{"formula": "amorphous Ge24As16Te30Se30 (at.%)", "xc": "r2SCAN+rVV10", "remark": "a learned potential made the glass", "density ρ [g/cm3]": 4.879, "tensile modulus [GPa]": 20.2, "⟨CN⟩": 2.65, "avg. bond length [Å]": 2.519, "formation energy [eV per atom]": -0.0350}
{"formula": "amorphous (In2O3)0.239(Ga2O3)0.21(ZnO)0.304(SnO2)0.246", "xc": "r2SCAN+rVV10", "remark": "a learned potential made the glass", "density ρ [g/cm3]": 6.160, "tensile modulus [GPa]": 108, "mean cation coordination number": 5.15, "avg. bond length [Å]": 2.044, "formation energy [eV per atom]": -1.80}
{"formula": "amorphous Sn65Zn23Ga12 oxide", "xc": "r2SCAN+rVV10", "remark": "a learned potential made the glass", "density ρ [g/cm3]": 6.296, "tensile modulus [GPa]": 130, "mean cation coordination number": 5.40, "avg. bond length [Å]": 2.041, "formation energy [eV per atom]": -1.75}
{"formula": "amorphous Co65B20Si15", "xc": "r2SCAN", "remark": "a learned potential made the glass", "density ρ [g/cm3]": 7.594, "⟨CN⟩": 11.8, "avg. bond length [Å]": 2.392, "formation energy [eV per atom]": -0.0915}